Computed values

Q: What does transition-state theory on optB88-vdW//r²SCAN+rVV10 give for the reaction Mo(C6H6)2 → C12H11Mo* + H* (by C-H scission) at a full inhibitor layer of acetic acid (bound by AcOH → C2H3O2* + ½ H2; 7.4 per nm²) on W(110) (clean surface) (1.48 nm² cell, gas at 10 Pa) (remark: not checked against measurements; a structure isn't fully relaxed; from a constrained structure, not a true saddle; the final products' energy is unknown; the inhibitors move aside, over an unknown barrier; with estimated vibrations)?
A: The log10 of the net rate per site in s⁻¹ at 150 °C, ignoring competing reactions is -75.7, the log10 of the net rate per site in s⁻¹ at 250 °C, ignoring competing reactions is -61.3 and the log10 of the net rate per site in s⁻¹ at 350 °C, ignoring competing reactions is -51.6.

Q: What does r²SCAN+rVV10 give for the reaction SiH2(NEt2)2 → C8H21N2Si* + H* (by C-H scission; SiH2(NEt2)2 = bis(diethylamino)silane) on Ru(0001) (clean surface) (1.57 nm² cell) (remark: other bonds change too)?
A: The Bader charge on the reacting Ru atom in the transition state is 0.07 e, the Bader charge on the reacting C atom in the transition state is -0.17 e and the Bader charge on the reacting H atom in the transition state is -0.04 e.

Q: What does r²SCAN give for an In atom (bonded to 6 O; 3.45 Å from the defect) at an O vacancy holding one H (charge -1; as H on metal; the missing O was bonded to 2 In and 2 Zn; nearest metals In at 1.7 Å, Zn at 1.8 Å, In at 2.1 Å, Zn at 2.3 Å and Ga at 3.4 Å) in low-density non-crystalline InGaZnO4 (mass density 5.24 g/cm³) (remark: such values missed their lab check, which had only other elements; a learned potential made the glass; it may ionize in a larger cell; metals trap two of the electrons, and in HSE06 such forms are almost never as stable as charge +1; the sign means little, as η is near 1)?
A: The C_Q(¹¹⁵In) is 100 MHz and the ηQ is 0.95.

Q: What does ωB97M-V//ωB97X-D3(BJ) give for gaseous La(OH)2 (name: dihydroxolanthanum)?
A: The La 6s character of the added electron's orbital in the geometry-optimised anion is 73 %, the La 5d character of the added electron's orbital in the geometry-optimised anion is 10 %, the portion of the geometry-optimised anion's extra-electron orbital falling outside the shells occupied in the free atoms is 16 % and the root-mean-square radius of the excess electron's orbital at the optimized anion geometry is 3.2 Å.

Task: estimate the r²SCAN result for the Σ7 (321)[-111] symmetric tilt grain boundary in fcc Cu (remark: this method missed its lab check).
Answer: GB energy 0.951 J m-2 and excess volume per unit area 0.25 Å

Q: What does DFT-LDA give for GaN, layered hexagonal, buckling suppressed by constraint, cation-site dopants Mg (25%) and Ta (12.5%) (stress-free, one quasi-random Ga30Mg12Ta6N48 cell) (remark: not checked against measurements)?
A: The cell parameter a is 3.398 Å and the unit-cell parameter c is 4.459 Å.

Task: estimate the r²SCAN result for Zr_Hf in monoclinic HfO2 (neutral).
Answer: off-centre shift of zirconium relative to the lattice site 0.01 Å

Task: estimate the HSE result for Rh_Ga in wurtzite GaN (with the pure elements as reservoirs) (remark: a hybrid suits this metal reservoir poorly; not checked against measurements).
Answer: ΔHf (EF = E_VBM + Eg/2) 4.56 eV, stable charge state q at midgap EF 0.00 e, E_f(q = +2, EF = E_VBM) 2.23 eV, E_f(q = +1, EF = E_VBM) 3.11 eV, E_f(q = 0, EF = E_VBM) 4.56 eV and E_f(q = -1, EF = E_VBM) 6.57 eV

Task: estimate the a mean-field microkinetic model on rev-vdW-DF2 (worse than guessing on published processes) result for thermal ABC-type ALD of CoSi (A = Co(CH2CHCH2)(CO)3, B = Si2Cl6, C = H2) on Co/Si-terminated CoSi(100) (doses: 10 Pa for 2 s then 100 Pa for 10 s then 100 Pa for 10 s, with 5 s purges) (remark: this model missed its lab check; growth from the precursor alone may be false; the model has no sink for the precursor's carbon, so any that stays limits growth; self-limited growth, off the film's composition).
Answer: net per-cycle Co growth at 200 °C 6.3 atoms/nm², net per-cycle Si growth at 200 °C 1.1 atoms/nm², net per-cycle Co growth at 300 °C 9.6 atoms/nm² and net per-cycle Si growth at 300 °C 2.5 atoms/nm²

Q: What does PBE0-D3(BJ)//ωB97X-D3(BJ) give for the gas-phase dissociation InMe(Me-amd) → InMe + Me-amd (Me-amd: N,N'-dimethylacetamidinato) (remark: not checked against measurements)?
A: The D_0 is 1.91 eV.

Task: estimate the HSE result for HfNiSi (Pnma) (r2SCAN structure, axes b < a < c) (remark: its Fermi surface is small, so slight doping could change this greatly).
Answer: ballistic conductance per unit area across the (111) plane 0.0557 ×10¹⁵ S/m²

Task: estimate the PBE0-D3(BJ)//ωB97X-D3(BJ) result for the F⁻ + PFBr⁺ ion-pair channel of gas-phase PF2Br under electron impact (remark: not checked against measurements).
Answer: thermodynamic threshold (T = 0 K) 10.56 eV

Q: What does r²SCAN + T-matrix and Boltzmann transport give for Cu on Al's site in α-Al2O3 (R-3c) (charge -2, Cu relaxed off the site, no free-carrier scattering, 1e20 defects/cm³, averaged over directions) (remark: this method missed its lab check on dopants that give free carriers; the defect's scattering is probably a little low; may not be converged in the phonon mesh)?
A: The lattice thermal conductivity at room temperature with a boundary scattering length of 20 nm is 10.7 W/m-K, the lattice thermal conductivity at room temperature with a boundary scattering length of 100 nm is 16.6 W/m-K and the lattice thermal conductivity at room temperature with a boundary scattering length of 1000 nm is 23.5 W/m-K.

Q: What does HSE06 (partly with r²SCAN force constants) + T-matrix give for Ru_B in cubic BN (charge +1) (remark: not checked against measurements; the defect's scattering is probably a little low; a weak resonance can come from the cell's size; from a small supercell, whose images affect the defect strongly)?
A: The resonant frequency of phonon–defect scattering is 5.2 THz.

Task: estimate the HSE06 on r²SCAN+rVV10 geometries result for polar o-HfO2 with 3.12% of the cations replaced by Ba and 1.56% of the O sites left vacant as compensation ((111) film at +2% biaxial strain, one quasi-random Hf31BaO63 cell, lowest unconstrained path found for polarization reversal in 32 formula units).
Answer: computed VBM–CBM gap (at the transition state) 5.8 eV

Task: estimate the B2GP-PLYP-D3(BJ)//ωB97X-D3(BJ) result for gaseous WOCl (name: chlorooxotungsten) (remark: not checked against measurements; a ground state's spin is unsure).
Answer: adiabatic electron affinity Eea 1.86 eV and negative-ion vertical detachment energy 1.97 eV

Q: What does GGA-PBEsol give for the band of the wag of PH2 bonded to P (one mode per cell) at the reacting site after the step PH3(g) + H* → PH2* + H2(g) (at a surface P atom; with one H on each dimer) on H-covered In0.5Ga0.5P(001)-2×2 (1.3 nm² cell) (remark: not checked against measurements; the product may have lower forms)?
A: The surface-normal component of the infrared intensity per cell is 0.8 km/mol.

Task: estimate the CCSD(T)//ωB97X-D3(BJ) result for the gas-phase dissociative electron attachment e⁻ + SiHMe(OEt)2 → SiMe(OEt)2 + H⁻ (remark: not checked against measurements).
Answer: thermodynamic threshold (T = 0 K) 3.35 eV

Q: What does r²SCAN-D4//ωB97X-D3(BJ) give for the gas-phase dissociative ionization e⁻ + (CH2SiCl2)2 → C2H4Cl3Si2⁺ (SMILES Cl[Si]1C[Si](Cl)(Cl)C1) (rearranged) + Cl + 2 e⁻ (parent molecule: 1,1,3,3-tetrachloro-1,3-disilacyclobutane) (remark: not checked against measurements)?
A: The thermodynamic threshold (T = 0 K) is 11.91 eV.

Q: What does r²SCAN-D4//ωB97X-D3(BJ) give for the gas-phase reaction MoF6 + Si(NH2)(OSiH3)3 → Mo(NHSi(OSiH3)3)F5 + HF (second reactant: a molecular model of an amino group on oxide; surface modeled: silicon oxynitride) (remark: not checked against measurements)?
A: The enthalpic barrier at 298 K from infinitely separated reactants along the singlet reaction path is 59.2 kJ mol⁻¹.

Task: estimate the LC-ωPBE-D3(BJ)/SMD//B3LYP-D4 result for the breaking of the Zr-O bond in a cluster model of ZrO2, ZrF3-OZr(OH)3, on reaction with H3PO4 in the aqueous phase (3 further explicit waters, etchant at 1 mol/L, a path on which the metal first binds the new group) (remark: this method missed its lab check; the change with temperature is unreliable; the metal has fewer neighbors than in many solids, so may react far more easily than its film; the metal may hold too few waters; ωB97M-V's barriers on metals are below measured ones; forms with a further bridge, which can be much lower, were left out).
Answer: log10 of the reaction rate per bond in 1/s from the Eyring equation at 80 °C with 1 M etchant 3.8 and log10 of the reaction rate per bond in 1/s from the Eyring equation at 160 °C with 1 M etchant 5.6

Task: estimate the r²SCAN-D4//PBE0-D3(BJ) result for the gas-phase reaction PH2(SH) → PH + H2S (remark: not checked against measurements).
Answer: heat of reaction at 298 K (ΔH, negative if exothermic) 217.1 kJ mol⁻¹

Task: estimate the r²SCAN result for interstitial N at the Σ3 (112)[1-10] symmetric tilt grain boundary in CsCl-type IrAl (one solute atom per 0.88 nm²) (remark: not checked against measurements).
Answer: segregation energy of the most favorable segregation site, with respect to an interstitial site in bulk IrAl (negative for binding) -2.16 eV

Q: What does HSE06 on r²SCAN geometries give for an O atom (bonded to 1 Ga and 3 Zn; to 1 Ga and 2 Zn without the defect; 3.45 Å from the defect) at interstitial H (charge -1; as a hydroxyl; nearest metals In at 2.4 Å, Zn at 2.5 Å, In at 2.6 Å, Zn at 2.6 Å and Ga at 3.5 Å) in amorphous InGaZnO_x (In/Ga/Zn molar ratio 1/1/4) (remark: such values missed their lab check; a learned potential made the glass; it may ionize in a larger cell; metals trap two of the electrons, and in HSE06 such forms are almost never as stable as charge +1)?
A: The ¹⁷O NMR quadrupolar coupling parameter C_Q is -2.60 MHz.